Relaxed structures from a DFT study of an O vacancy near the interface of orthorhombic HfO2(100) on amorphous SiO2

They can include metastable forms and reference structures, such as a clean host or a free molecule. Learned potentials proposed many of the starting structures, and made any amorphous part.

A periodic cell (Hf50O173Si37, charge -2), relaxed in r2SCAN:
260
Lattice="11.2608 0 0 0.0512 11.2991 0 0 0 25.829" pbc="T T T"
O 9.644 7.97 0.01
O 11.161 10.209 0.018
O 6.699 1.067 0.141
O 2.882 6.003 0.163
O 4.939 7.619 0.222
O 9.269 1.897 0.294
O 0.352 6.767 0.32
O 7.237 8.844 0.266
O 4.859 4.139 0.407
O 2.443 10.911 0.394
Hf 2.392 1.833 0.968
Hf 9.072 4.113 0.967
Hf 1.096 4.965 1.004
Hf 3.544 9.299 1.129
Hf 11.248 8.573 1.2
Hf 4.615 5.857 1.317
Hf 6.797 10.684 1.276
Hf 10.418 0.609 1.445
Hf 5.865 2.791 1.363
Hf 8.19 7.374 1.412
O 4.218 1.59 1.785
O 10.865 3.666 1.838
O 8.746 10.706 1.75
O 6.56 6.171 1.864
O 1.852 8.408 1.884
O 0.944 1.078 2.444
O 7.662 3.306 2.413
O 2.008 3.375 2.436
O 5.303 10.04 2.407
O 3.17 5.553 2.645
O 8.858 5.577 2.562
O 9.883 7.895 2.554
O 6.458 0.997 2.723
O 4.149 7.861 2.651
O 10.989 10.184 2.656
O 0.703 6.095 2.93
O 5.272 4.015 3.008
O 7.466 8.629 2.983
O 3.009 10.66 3.022
O 9.754 1.599 3.114
Hf 4.598 0.503 3.634
Hf 0.251 2.822 3.636
Hf 2.412 7.298 3.639
Hf 7.037 5.089 3.653
Hf 9.234 9.654 3.723
Hf 7.91 1.791 4.041
Hf 3.404 4.054 4.027
Hf 10.26 6.265 4.034
Hf 5.634 8.553 3.992
Hf 1.245 10.827 3.99
O 3.473 1.954 4.454
O 10.276 4.191 4.499
O 5.8 6.49 4.461
O 1.228 8.751 4.488
O 8.043 11.032 4.568
O 0.491 1.269 5.017
O 7.248 3.538 5.032
O 9.514 8.063 5.035
O 5.027 10.306 5.034
O 2.724 5.796 5.101
O 1.657 3.525 5.21
O 8.43 5.783 5.19
O 3.913 8.034 5.224
O 10.613 10.341 5.211
O 6.118 1.279 5.286
O 4.625 4.232 5.709
O 0.163 6.477 5.706
O 6.912 8.79 5.7
O 2.434 11.04 5.715
O 9.094 1.979 5.764
Hf 2.291 1.787 6.292
Hf 9.043 4.046 6.302
Hf 4.547 6.314 6.284
Hf 11.287 8.614 6.291
Hf 6.813 10.859 6.321
Hf 8.09 7.38 6.605
Hf 3.58 9.615 6.613
Hf 10.301 0.579 6.661
Hf 5.814 2.854 6.673
Hf 1.343 5.108 6.658
O 10.881 3.937 7.142
O 6.389 6.131 7.066
O 1.914 8.414 7.079
O 4.089 1.706 7.211
O 8.598 10.767 7.324
O 0.803 1.171 7.581
O 9.864 7.876 7.603
O 5.326 10.185 7.645
O 7.583 3.423 7.677
O 3.141 5.62 7.665
O 11.123 10.167 7.667
O 8.746 5.63 7.813
O 4.271 7.922 7.824
O 6.473 1.179 7.877
O 1.971 3.373 7.909
O 0.76 6.198 8.343
O 7.417 8.348 8.319
O 9.71 1.734 8.421
O 5.22 3.932 8.418
O 3.017 10.726 8.368
Hf 2.495 7.376 8.849
Hf 0.164 2.876 8.931
Hf 6.915 5.186 8.884
Hf 4.776 0.541 8.992
Hf 10.157 6.441 9.146
Hf 1.148 10.777 9.106
Hf 8.687 9.793 9.188
Hf 3.408 3.967 9.336
Hf 5.652 8.739 9.284
Hf 7.879 1.816 9.37
O 1.193 8.716 9.601
O 5.681 6.569 9.669
O 10.281 4.339 9.812
O 3.5 1.906 9.955
O 0.576 1.224 10.08
O 2.715 5.775 10.22
O 9.558 8.13 10.227
O 10.562 10.338 10.283
O 7.248 3.687 10.395
O 8.375 5.946 10.358
O 3.837 8.111 10.473
O 4.831 10.375 10.476
O 6.105 1.457 10.574
O 1.58 3.512 10.602
O 7.156 8.986 10.858
O 4.615 4.264 11.045
O 11.274 6.562 10.986
O 9.089 2.225 11.146
O 2.129 10.798 11.108
Hf 9.008 4.256 11.44
Hf 4.455 6.361 11.385
Hf 0.147 8.675 11.381
Hf 2.141 1.519 11.468
Hf 6.709 10.947 11.547
Hf 9.906 0.418 11.626
Hf 1.225 5.265 11.805
Hf 8.266 7.517 11.813
Hf 5.894 3.048 12.089
O 6.387 6.34 12.112
O 1.842 8.252 12.247
Hf 3.403 9.522 12.162
O 10.811 4.001 12.493
O 0.29 1.493 12.595
O 8.413 11.051 12.558
O 3.009 5.797 12.786
O 3.481 0.995 12.893
O 9.914 8.14 12.873
O 10.974 10.296 12.879
O 8.784 5.783 12.96
O 6.079 1.279 13.082
O 4.622 7.721 13.091
O 5.198 10.334 13.092
O 1.899 3.302 13.237
O 7.453 3.792 13.225
Si 0.29 2.884 13.375
Si 6.103 7.222 13.507
O 7.293 8.264 13.483
O 4.548 3.44 13.587
Si 4.795 0.494 13.725
O 0.799 5.879 13.738
Si 10.348 9.27 13.969
Si 7.808 5.146 14.107
O 2.761 9.898 14.089
Si 3.156 3.539 14.347
Si 2.285 6.147 14.261
O 6.486 6.02 14.584
O 0.355 8.755 14.819
O 11.02 2.719 14.854
O 2.879 4.913 15.146
O 2.584 7.462 15.127
Si 1.949 8.959 15.084
O 9.218 9.607 15.093
O 4.76 0.705 15.363
O 2.839 2.378 15.449
O 8.691 4.986 15.46
O 0.411 0.318 15.945
Si 11.053 1.783 16.161
Si 4.093 1.852 16.311
O 9.526 7.357 16.421
O 5.037 3.185 16.503
O 9.501 1.575 16.582
Si 9.243 8.952 16.581
O 1.891 9.552 16.63
Si 9.408 5.772 16.683
O 10.802 5.016 17.032
Si 0.643 10.463 17.092
O 0.57 2.627 17.306
O 7.484 3.11 17.266
O 7.821 9.16 17.403
O 10.49 9.668 17.362
Si 6.023 3.612 17.703
O 3.679 1.421 17.835
Si 8.671 2.191 17.815
Si 11.065 3.812 18.095
O 6.086 5.187 18.118
O 8.631 5.581 18.078
O 0.982 11.27 18.468
O 8.005 0.987 18.653
O 9.705 3.108 18.677
Si 7.096 8.921 18.859
O 5.559 2.783 19.012
Si 7.337 5.821 18.972
O 5.477 9.059 19.147
Si 4.255 1.873 19.297
O 0.688 4.321 19.324
O 7.326 7.39 19.278
O 1.29 6.897 19.672
Si 8.44 0.111 19.933
O 7.803 9.954 19.887
Si 0.362 10.94 19.921
O 10.073 11.29 19.954
O 4.722 0.559 20.092
O 0.541 9.359 20.083
O 3.3 2.674 20.36
O 7.469 5.07 20.391
Si 1.176 5.432 20.357
O 3.09 8.733 20.385
Si 1.556 8.229 20.562
Si 4.702 8.79 20.572
O 2.644 5.104 20.914
O 0.995 0.469 21.112
O 5.09 4.36 21.192
O 8.02 0.906 21.251
O 5.2 7.439 21.319
Si 3.577 3.905 21.419
O 0.189 5.516 21.642
Si 4.697 0.198 21.675
Si 6.592 4.631 21.673
O 5.088 9.929 21.663
O 1.09 7.924 22.086
O 7.25 3.279 22.239
O 3.271 0.448 22.325
Si 7.257 1.683 22.409
Si 1.699 0.678 22.54
O 5.756 1.095 22.5
O 6.511 5.785 22.807
Si 0.465 6.605 22.823
Si 5.462 7.026 22.874
O 3.388 3.666 23.014
O 1.402 2.156 23.129
O 4.082 6.674 23.615
O 1.251 10.893 23.644
O 10.363 6.752 23.666
O 6.156 8.23 23.728
O 8.087 1.406 23.768
O 1.629 6.187 23.839
Si 2.52 2.853 24.133
Si 2.829 6.945 24.654
O 3.312 1.723 24.945
O 2.66 8.475 25.134
Si 5.856 8.671 25.243
Si 1.147 11.06 25.239
Si 7.897 1.917 25.269
Si 10.151 6.423 25.264
O 1.882 3.575 25.49
O 10.643 4.78 25.519
O 7.408 3.418 25.608
O 5.182 10.093 25.625
O 0.582 1.229 25.748
O 8.598 5.88 25.793

A periodic cell (Hf50O173Si37, charge -1, net moment 1 μB), relaxed in r2SCAN:
260
Lattice="11.2608 0 0 0.0512 11.2991 0 0 0 25.829" pbc="T T T"
O 9.64 7.984 0.012
O 11.159 10.225 0.028
O 6.697 1.082 0.136
O 2.873 6.017 0.169
O 4.931 7.638 0.224
O 9.265 1.909 0.296
O 0.342 6.775 0.328
O 7.231 8.849 0.272
O 4.852 4.149 0.411
O 2.443 10.921 0.39
Hf 2.394 1.845 0.956
Hf 9.07 4.123 0.957
Hf 1.089 4.968 0.977
Hf 3.541 9.303 1.109
Hf 11.246 8.585 1.198
Hf 4.614 5.871 1.307
Hf 6.798 10.697 1.261
Hf 10.419 0.617 1.439
Hf 5.867 2.8 1.354
Hf 8.191 7.385 1.411
O 8.748 10.708 1.746
O 4.217 1.598 1.782
O 10.863 3.682 1.836
O 6.556 6.184 1.868
O 1.849 8.422 1.89
O 0.946 1.089 2.446
O 7.664 3.321 2.41
O 2.011 3.392 2.432
O 5.314 10.05 2.404
O 8.859 5.589 2.568
O 9.886 7.905 2.559
O 6.458 1.014 2.714
O 3.192 5.566 2.658
O 4.147 7.877 2.652
O 10.987 10.196 2.67
O 0.711 6.106 2.942
O 5.28 4.009 3.018
O 7.474 8.625 3.001
O 3.015 10.668 3.02
O 9.759 1.617 3.111
Hf 4.596 0.514 3.613
Hf 0.257 2.84 3.619
Hf 7.035 5.1 3.647
Hf 2.411 7.303 3.629
Hf 9.233 9.662 3.721
Hf 7.912 1.809 4.017
Hf 3.412 4.061 4.022
Hf 10.262 6.28 4.027
Hf 5.63 8.558 3.979
Hf 1.256 10.833 3.983
O 3.473 1.959 4.452
O 10.291 4.215 4.505
O 5.794 6.496 4.469
O 1.227 8.75 4.496
O 8.045 11.048 4.533
O 0.496 1.284 5.015
O 7.256 3.553 5.035
O 5.027 10.317 5.029
O 2.726 5.805 5.109
O 9.515 8.08 5.05
O 1.662 3.534 5.208
O 8.43 5.8 5.195
O 3.91 8.047 5.238
O 10.65 10.344 5.245
O 6.125 1.295 5.284
O 9.107 2.009 5.744
O 4.636 4.24 5.717
O 0.164 6.51 5.723
O 6.9 8.792 5.702
O 2.44 11.039 5.716
Hf 2.294 1.792 6.276
Hf 9.053 4.064 6.291
Hf 4.549 6.321 6.278
Hf 0.04 8.613 6.282
Hf 6.801 10.868 6.282
Hf 10.312 0.628 6.614
Hf 8.078 7.394 6.605
Hf 3.613 9.632 6.619
Hf 5.827 2.862 6.663
Hf 1.345 5.115 6.652
O 10.892 3.949 7.141
O 6.392 6.167 7.089
O 1.896 8.504 7.119
O 4.099 1.709 7.194
O 8.604 10.803 7.195
O 0.828 1.128 7.579
O 9.863 7.912 7.629
O 7.592 3.426 7.676
O 3.139 5.63 7.672
O 5.376 10.194 7.665
O 8.751 5.644 7.815
O 4.264 7.932 7.832
O 10.96 10.184 7.793
O 6.484 1.158 7.908
O 1.979 3.367 7.902
O 0.757 6.215 8.344
O 7.488 8.427 8.342
O 9.731 1.771 8.382
O 5.224 3.927 8.415
O 3.041 10.753 8.365
Hf 0.172 2.876 8.921
Hf 6.923 5.174 8.889
Hf 2.498 7.383 8.861
Hf 9.057 9.765 8.943
Hf 4.742 0.591 8.962
Hf 1.179 10.769 9.118
Hf 10.154 6.421 9.164
Hf 3.409 3.992 9.33
Hf 5.685 8.695 9.291
Hf 7.912 1.825 9.358
O 1.197 8.71 9.626
O 5.676 6.556 9.665
O 10.276 4.325 9.812
O 3.504 1.92 9.953
O 0.57 1.209 10.088
O 2.712 5.783 10.227
O 9.532 8.136 10.231
O 10.646 10.297 10.329
O 7.249 3.676 10.396
O 8.37 5.937 10.369
O 4.933 10.39 10.36
O 3.846 8.118 10.487
O 6.149 1.403 10.571
O 1.585 3.507 10.596
O 4.618 4.254 11.04
O 11.256 6.539 10.998
O 6.929 8.872 10.978
O 2.189 10.806 11.093
O 9.075 2.196 11.154
Hf 4.456 6.355 11.401
Hf 0.133 8.633 11.416
Hf 2.151 1.532 11.475
Hf 9.001 4.246 11.457
Hf 9.965 0.417 11.605
Hf 6.679 10.885 11.604
Hf 1.226 5.248 11.815
Hf 8.219 7.516 11.829
Hf 5.903 3.024 12.08
O 6.369 6.291 12.141
Hf 3.378 9.489 12.191
O 1.839 8.22 12.258
O 8.444 10.953 12.436
O 10.812 3.979 12.489
O 0.303 1.482 12.6
O 3.009 5.782 12.789
O 3.485 1.004 12.897
O 9.884 8.139 12.877
O 10.981 10.283 12.894
O 8.767 5.769 12.959
O 6.093 1.243 13.085
O 4.617 7.699 13.114
O 5.171 10.327 13.082
O 1.905 3.291 13.23
O 7.463 3.76 13.217
Si 0.295 2.875 13.387
Si 6.087 7.173 13.544
O 7.287 8.205 13.546
O 4.558 3.414 13.575
Si 4.787 0.495 13.737
O 0.802 5.852 13.743
Si 10.336 9.261 13.98
Si 7.805 5.116 14.117
O 2.739 9.871 14.093
Si 3.169 3.518 14.346
Si 2.288 6.125 14.272
O 6.465 5.957 14.603
O 0.342 8.719 14.813
O 11.021 2.706 14.858
O 2.894 4.893 15.144
O 2.577 7.442 15.135
Si 1.929 8.933 15.101
O 9.209 9.616 15.096
O 4.755 0.687 15.368
O 2.84 2.356 15.439
O 8.704 4.968 15.454
O 0.406 0.31 15.95
Si 11.048 1.775 16.173
Si 4.086 1.839 16.322
O 9.508 7.354 16.407
O 5.028 3.171 16.499
O 9.494 1.57 16.582
Si 9.227 8.948 16.585
O 1.873 9.537 16.635
Si 9.404 5.769 16.683
O 10.801 5.019 17.034
Si 0.63 10.456 17.102
O 0.566 2.626 17.309
O 7.474 3.103 17.257
O 7.806 9.16 17.399
O 10.479 9.658 17.362
Si 6.015 3.605 17.701
O 3.667 1.409 17.839
Si 8.662 2.189 17.815
Si 11.059 3.814 18.098
O 6.075 5.179 18.114
O 8.618 5.578 18.07
O 0.976 11.263 18.471
O 7.996 0.985 18.653
O 9.696 3.11 18.672
Si 7.085 8.92 18.86
O 5.549 2.773 19.007
Si 7.325 5.818 18.967
O 5.468 9.065 19.15
Si 4.245 1.867 19.301
O 0.679 4.322 19.327
O 7.312 7.388 19.27
O 1.282 6.901 19.673
Si 8.434 0.109 19.932
O 7.802 9.95 19.884
Si 0.354 10.94 19.925
O 10.068 11.297 19.953
O 4.711 0.555 20.099
O 0.527 9.358 20.091
O 3.289 2.673 20.358
O 7.463 5.071 20.387
Si 1.169 5.435 20.357
O 3.082 8.743 20.384
Si 1.551 8.233 20.563
Si 4.694 8.794 20.574
O 2.639 5.108 20.911
O 0.995 0.471 21.11
O 5.086 4.356 21.183
O 8.012 0.903 21.251
O 5.187 7.44 21.319
Si 3.573 3.908 21.41
O 0.185 5.519 21.646
Si 4.693 0.197 21.683
Si 6.587 4.63 21.668
O 5.083 9.928 21.671
O 1.097 7.925 22.091
O 7.246 3.281 22.238
O 3.268 0.447 22.339
Si 7.252 1.685 22.405
Si 1.696 0.679 22.537
O 5.752 1.097 22.506
O 6.498 5.782 22.806
Si 0.461 6.61 22.821
Si 5.455 7.027 22.87
O 3.386 3.674 23.008
O 1.4 2.157 23.129
O 4.076 6.684 23.622
O 1.241 10.898 23.645
O 10.359 6.767 23.666
O 6.158 8.226 23.728
O 8.089 1.413 23.765
O 1.616 6.189 23.85
Si 2.519 2.859 24.121
Si 2.82 6.952 24.651
O 3.314 1.738 24.945
O 2.648 8.482 25.14
Si 5.856 8.678 25.236
Si 1.145 11.07 25.235
Si 7.898 1.929 25.26
Si 10.145 6.437 25.258
O 1.878 3.584 25.48
O 10.637 4.79 25.509
O 7.408 3.429 25.607
O 5.184 10.104 25.617
O 0.582 1.24 25.75
O 8.594 5.892 25.796

A periodic cell (Hf50O173Si37, charge +2), relaxed in r2SCAN:
260
Lattice="11.2608 0 0 0.0512 11.2991 0 0 0 25.829" pbc="T T T"
O 9.627 7.951 0.003
O 11.141 10.218 0.042
O 2.853 5.998 0.149
O 6.699 1.047 0.161
O 4.923 7.632 0.199
O 9.257 1.871 0.312
O 0.321 6.732 0.325
O 7.225 8.819 0.278
O 2.432 10.894 0.393
O 4.828 4.091 0.466
Hf 2.412 1.811 0.94
Hf 9.075 4.076 0.943
Hf 1.072 4.923 0.935
Hf 3.527 9.255 1.047
Hf 4.604 5.863 1.248
Hf 11.241 8.553 1.167
Hf 6.797 10.656 1.262
Hf 10.42 0.585 1.441
Hf 5.878 2.747 1.369
Hf 8.188 7.342 1.39
O 4.223 1.543 1.81
O 8.749 10.667 1.778
O 10.868 3.642 1.852
O 6.544 6.126 1.867
O 1.841 8.387 1.893
O 7.682 3.276 2.436
O 5.32 10.026 2.427
O 0.947 1.05 2.473
O 2.028 3.351 2.457
O 9.893 7.862 2.54
O 8.866 5.542 2.561
O 4.157 7.848 2.62
O 3.26 5.529 2.668
O 10.998 10.152 2.682
O 6.48 0.968 2.75
O 0.742 6.059 2.944
O 7.477 8.578 3.006
O 9.769 1.572 3.148
O 5.307 3.884 3.095
O 3.014 10.634 3.07
Hf 4.593 0.472 3.603
Hf 0.278 2.784 3.611
Hf 7.028 5.037 3.618
Hf 2.425 7.261 3.58
Hf 9.235 9.616 3.692
Hf 5.621 8.524 3.946
Hf 7.923 1.769 4.025
Hf 3.423 4 3.999
Hf 10.279 6.23 3.979
Hf 1.252 10.803 3.982
O 3.474 1.893 4.508
O 10.314 4.162 4.531
O 5.801 6.457 4.471
O 1.239 8.7 4.499
O 8.082 11.008 4.589
O 9.539 8.013 5.022
O 0.501 1.238 5.063
O 7.276 3.507 5.079
O 8.436 5.734 5.146
O 2.737 5.758 5.107
O 5.038 10.287 5.065
O 1.676 3.48 5.234
O 3.91 8.023 5.224
O 6.143 1.255 5.33
O 10.638 10.29 5.264
O 4.622 4.178 5.75
O 0.163 6.44 5.737
O 6.911 8.759 5.683
O 9.112 1.954 5.813
O 2.417 10.982 5.777
Hf 9.089 4.022 6.244
Hf 4.544 6.277 6.228
Hf 0.096 8.545 6.222
Hf 2.311 1.738 6.286
Hf 6.822 10.82 6.258
Hf 8.066 7.305 6.481
Hf 10.309 0.552 6.629
Hf 1.382 5.055 6.627
Hf 3.643 9.604 6.604
Hf 5.818 2.825 6.658
O 6.391 6.074 7.042
O 1.934 8.459 7.123
O 10.902 3.891 7.196
O 4.128 1.645 7.252
O 8.573 10.731 7.321
O 0.806 1.089 7.634
O 9.848 7.868 7.585
O 7.617 3.403 7.731
O 3.166 5.595 7.687
O 5.434 10.155 7.728
O 8.774 5.6 7.756
O 4.3 7.902 7.804
O 11.008 10.082 7.782
O 2.008 3.312 7.935
O 6.53 1.118 7.988
O 7.47 8.265 8.249
O 0.809 6.191 8.333
O 3.082 10.713 8.43
O 9.696 1.622 8.509
O 5.263 3.888 8.452
Hf 6.927 5.209 8.842
Hf 2.521 7.373 8.841
Hf 9.16 9.43 8.783
Hf 0.19 2.814 8.936
Hf 4.786 0.553 9.017
Hf 10.23 6.258 9.096
Hf 1.201 10.753 9.117
Hf 5.676 8.634 9.229
Hf 7.868 2.053 9.307
Hf 3.439 3.986 9.328
O 5.677 6.563 9.633
O 1.2 8.725 9.633
O 10.262 4.27 9.799
O 3.624 1.915 10.038
O 9.713 7.981 10.134
O 0.573 1.171 10.163
O 2.744 5.77 10.238
O 8.384 5.928 10.31
O 10.451 10.345 10.277
O 7.247 3.71 10.418
O 3.854 8.118 10.437
O 5.113 10.304 10.433
O 7.481 9.295 10.475
O 6.392 1.214 10.57
O 1.612 3.48 10.596
O 0.049 6.485 10.998
O 9.139 2.205 11.108
O 4.668 4.289 11.079
O 2.198 10.818 11.114
Hf 4.434 6.377 11.398
Hf 0.151 8.604 11.385
Hf 2.201 1.559 11.504
Hf 9.027 4.271 11.468
Hf 8.282 7.604 11.604
Hf 10.173 0.497 11.657
Hf 1.287 5.242 11.854
Hf 6.66 10.741 11.891
O 6.412 6.624 12.004
Hf 5.908 3.048 12.151
O 1.83 8.197 12.249
Hf 3.315 9.509 12.289
O 8.494 11.195 12.281
O 10.829 3.992 12.488
O 0.4 1.522 12.688
O 3.059 5.838 12.829
O 9.81 8.233 12.779
O 8.798 5.911 12.86
O 10.984 10.309 12.902
O 3.458 1.068 12.965
O 7.122 8.763 13.019
O 6.062 1.258 13.138
O 4.57 7.84 13.061
O 7.372 4 13.198
O 5.078 10.384 13.245
O 1.933 3.379 13.258
Si 0.332 2.942 13.444
Si 6.119 7.544 13.365
O 4.575 3.449 13.614
Si 4.734 0.58 13.847
O 0.833 5.868 13.753
Si 10.291 9.276 13.967
Si 7.834 5.366 14.066
O 2.607 9.915 14.105
Si 2.304 6.168 14.313
Si 3.187 3.571 14.406
O 6.662 6.471 14.473
O 0.277 8.668 14.768
O 10.989 2.778 14.874
O 9.121 9.587 15.041
O 2.568 7.504 15.144
Si 1.837 8.954 15.138
O 2.936 4.956 15.183
O 8.655 5.094 15.412
O 4.716 0.754 15.457
O 2.812 2.405 15.465
O 0.353 0.358 15.928
Si 11.003 1.825 16.186
Si 4.029 1.905 16.412
O 9.489 7.403 16.42
O 9.445 1.635 16.563
O 4.966 3.237 16.553
Si 9.15 8.984 16.583
O 1.756 9.564 16.645
Si 9.37 5.819 16.7
O 10.755 5.042 17.013
Si 0.542 10.527 17.112
O 0.54 2.665 17.306
O 7.428 3.144 17.27
O 10.378 9.749 17.323
O 7.72 9.177 17.363
Si 8.626 2.234 17.823
Si 5.979 3.643 17.754
O 3.598 1.458 17.903
Si 11.032 3.851 18.1
O 8.568 5.601 18.061
O 6.034 5.215 18.155
O 0.835 0.034 18.468
O 7.991 1.009 18.643
O 9.669 3.15 18.671
Si 7.034 8.943 18.853
O 5.523 2.784 19.042
Si 7.297 5.851 18.995
O 5.421 9.07 19.142
O 0.682 4.354 19.302
O 7.303 7.422 19.276
Si 4.218 1.887 19.363
O 1.286 6.919 19.668
Si 8.399 0.131 19.932
O 7.762 9.979 19.852
Si 0.315 10.959 19.938
O 9.979 0.002 20.01
O 0.518 9.376 20.041
O 4.691 0.563 20.128
Si 1.162 5.455 20.349
O 3.268 2.684 20.421
O 7.454 5.09 20.404
O 3.058 8.771 20.42
Si 1.527 8.254 20.558
Si 4.67 8.803 20.579
O 2.617 5.126 20.943
O 0.991 0.47 21.113
O 7.949 0.926 21.238
O 5.073 4.383 21.2
O 5.167 7.438 21.306
Si 3.562 3.937 21.441
O 0.152 5.53 21.618
Si 4.686 0.188 21.708
Si 6.578 4.641 21.683
O 5.095 9.924 21.677
O 1.04 7.948 22.083
O 7.223 3.292 22.268
O 3.258 0.408 22.373
Si 7.219 1.695 22.413
Si 1.69 0.661 22.538
O 5.723 1.104 22.544
O 6.489 5.793 22.824
Si 0.422 6.616 22.792
Si 5.444 7.032 22.851
O 3.39 3.696 23.044
O 1.411 2.136 23.149
O 4.062 6.696 23.617
O 1.214 10.884 23.649
O 10.327 6.737 23.658
O 6.152 8.234 23.709
O 8.075 1.401 23.766
O 1.58 6.191 23.829
Si 2.535 2.84 24.118
Si 2.792 6.932 24.618
O 3.334 1.725 24.962
O 2.614 8.457 25.146
Si 10.128 6.4 25.238
Si 5.861 8.671 25.212
Si 1.129 11.056 25.232
Si 7.89 1.893 25.26
O 1.882 3.55 25.49
O 10.627 4.744 25.502
O 7.395 3.39 25.639
O 5.185 10.089 25.629
O 0.584 1.222 25.778
O 8.587 5.851 25.796
